First-principles data

Compound & Space group & System & Method & Remark & Result & observed \\
\hline
BeCo2Si & P4/mmm, no. 123 & - & HSE12s & - & bulk modulus 255 GPa & - \\
Lu2S2Te & Immm, no. 71 & - & DFT (PBEsol) & without LO-TO splitting & highest zone-center phonon 318 cm-1 & - \\
C6H8N10O10 & P-1 & +1% biaxial strain in the (001) plane & rVV10 & - & energy relative to the unstrained cell 0.186 meV/atom; mean in-plane stress, positive in tension 0.285 GPa & - \\
AgInSe2 & P4_2/m, no. 84 & under uniaxial strain of -0.5% in the [100] direction & hybrid DFT (HSE06) & - & theoretical smallest direct gap 3.549 eV; hole mass (harmonic mean over directions) 1.063 m_e; energy relative to the unstrained cell 0.051 meV/atom; uniaxial stress, positive in tension -0.036 GPa & unstrained AgInSe2 (chalcopyrite, I-42d): band gap = 1.2 eV (298 K) \\
BiK4Na2Sb & P-6m2, no. 187 & under uniaxial strain of -3.6% in the [1-100] direction & revTPSS & - & energy relative to the unstrained cell 4.121 meV/atom; uniaxial stress, positive in tension -1.006 GPa & - \\
Pd3Te8 & R-3, no. 148 & ε = +2.4% along [0001], all other strain components zero & rSCAN & - & density of states within about 0.4 eV of the Fermi level 0.525 states/eV per atom & - \\
CCl3F3Ge & C2/m, no. 12 & ε = +3% along [100], all other strain components zero & G0W0+BSE & - & binding energy of the lowest direct exciton 2.949 eV; refractive index at 589 nm with excitons 1.522 & - \\
BaSrSc4O8 & P1 & - & DFT (PBEsol) & - & density 3.623 g/cm³; mean distance to the nearest neighbour 2.045 Å; lattice constant a 5.622 Å; lattice constant b 5.679 Å; lattice constant c 8.741 Å; mean distance from the Sc site to its 4 nearest neighbours 1.975 Å & - \\
HfMoSe8Sn2 & C2/m, no. 12 & - & rev-vdW-DF2 & - & density of states within about 0.4 eV of the Fermi level 0.499 states/eV per atom; spin polarisation near the Fermi level 7.54 %; largest spin moment on one atom 0.427 μB & - \\
TiCoRhSi & Cmmm & +1% biaxial strain in the (001) plane & DFT (r2SCAN) & - & longest distance from Ti to its first shell of neighbours 2.864 Å; strain normal to the (001) plane -0.623 % & - \\
BrCl3Cs2Ge & I4mm, no. 107 & same cell size and shape as Cs2SnCl3Br & GW (G₀W₀@HSE06) & - & theoretical band gap 3.67 eV & - \\
PbLaFeSnO6 & Pc & - & hybrid DFT (HSE06) & not the ground state & shear modulus (Hill average) 73.83 GPa; Young's modulus (Hill average) 193.5 GPa; largest spin moment on one atom 4.173 μB; Poisson's ratio (Hill average) 0.310; longitudinal speed of sound in a polycrystal 5.804 km/s; transverse speed of sound in a polycrystal 3.044 km/s & - \\
Hg3SSe2 & P3m1, no. 156 & under uniaxial strain of -2% in the [0001] direction & MACE-MPA-0 (machine-learned potential) & - & energy relative to the unstrained cell 1.958 meV/atom; uniaxial stress, positive in tension -1.034 GPa & - \\
1T-Se2Ta & - & - & HSE03 & - & theoretical band gap 0.00 eV & Se2Ta (phase not stated): band gap = 0 eV (a metal, no gap) \\
ordered Sc0.75In0.25N & Pm-3m, no. 221 & biaxial ε∥ = +1%, (001) plane & LAK & - & volume 12.2 Å³/atom & - \\
O2Si & Cc, no. 9 & biaxial ε∥ = +0.75%, (001) plane & DFT (PBEsol) & doubtful & hole mass (harmonic mean over directions) 2.472 m_e & - \\